Computed values

CaF$_{6}$In (No. 225) by DFT (r2SCAN) → volume 20.2 Å³ per atom
IrO$_{3}$Ru (No. 221) by revTPSS (remark: doubtful) → reflectance at 589 nm 76.54 %, refractive index at 589 nm 0.885, extinction coefficient at 589 nm 3.397, refractive index at 193 nm 2.082, extinction coefficient at 193 nm 1.644
Ca2MnSbO6 (C2/m), +2.4% shear strain between [001] and [010] by hybrid DFT (HSE06) (remark: not the ground state) → mean distance to the nearest neighbour 1.994 Å, shortest distance from Sb to its first shell of neighbours 1.940 Å, longest distance from Sb to its first shell of neighbours 2.005 Å
Ni3Ga (I4/mmm) by optB86b-vdW (remark: doubtful: the average over energy may be far from the value at the Fermi level itself, and can even change the other way) → density of states within about 0.2 eV of the Fermi level 1.307 states/eV per atom
B8 barium oxide, under 12 GPa pressure by hybrid DFT (HSE06) → calculated smallest direct gap 3.754 eV; vs experiment: BaO (NaCl type, Fm-3m) at ambient pressure: smallest direct gap = 3.98 eV (single crystal, 2 K, direct gap at X point)
AgCuSc$_{2}$Te$_{4}$ (No. 46) by DFT-PBEsol → formation energy -0.76 eV per atom
WMn2Ge (P4/mmm), +2.25% biaxial strain in the (001) plane by DFT (r2SCAN) → lattice constant a 3.043 Å, lattice constant c 5.589 Å, density 11.76 g/cm³, mean distance to the nearest neighbour 2.560 Å, shortest distance from Mn to its first shell of neighbours 2.555 Å, longest distance from Mn to its first shell of neighbours 3.043 Å
HfPtSe$_{6}$Zr (No. 8) by SCAN+rVV10 (remark: doubtful: it includes the strain energy of another functional's geometry) → formation energy -1.12 eV per atom
Au$_{2}$ScZn (No. 225) by DFT (r2SCAN) → bulk modulus 122 GPa
HfNb$_{2}$Si$_{8}$Ti (No. 3) by DFT (r2SCAN) → volume 14.8 Å³ per atom
Fe2N (P-3m1) by hybrid DFT (HSE06) → magnetic moment 2.16 μB per atom; vs experiment: Fe2N (ζ, Pbcn): saturation moment per atom = 0.033 μB
molybdenum diarsenide (No. 12), -1% (010) biaxial strain by DFT-PBEsol → density of states within about 0.2 eV of the Fermi level 0.348 states/eV per atom, energy relative to the unstrained cell 3.851 meV/atom, mean in-plane stress, positive in tension -3.675 GPa